We ran r²SCAN on r²SCAN+rVV10 geometries on a surface Ir atom (bonded to 9 Ir, and to Ir of the adsorbate; level with the adsorbate-free surface's top heavy atom; one of 2 alike) beside intact adsorbed (1,3-cyclohexadiene)(methylcyclopentadienyl)iridium on bare Ir(111) surface (at a coverage of 0.98/nm²) (remark: partly dissociated, with a bond stretched by over 18%) and found that its Bader atomic charge q(Ir) in the electronic ground state is -0.09 e and its max–min spread in initial-state Ir 4f7/2 chemical shifts among like atoms is 0.06 eV.